Calculated properties

Q: What does DFT (r2SCAN) give for the (110) surface of PtGe2 in #225?
A: The work function φ is 4.65 eV.

Q: What does DFT (r2SCAN) give for Sc2SiSe in #63?
A: The bulk elastic modulus is 93 GPa.

Task: estimate the DFT (r2SCAN) result for Sr3PuN4 in Fmm2.
Answer: maximum magnetic moment on an individual atom 2.10 Bohr magnetons, μ_0M_s 0.17 T and min(E_non-FM) − EFM 2 meV per magnetic atom

Q: What does DFT (r2SCAN) give for orthorhombic Y3Ge5?
A: The D_calc is 6.08 g/cm^3, the signed distance to the hull of all other phases (positive above) is 0 meV per atom, the E_coh is 4.75 eV atom⁻¹ and the N(EF) is 0.35 per eV per atom.